According to WC, RbAgF3 [Pm-3m] (started as I4/mcm) has an average DOS within approximately ±0.4 eV of the Fermi level of 0.253 states/eV per atom.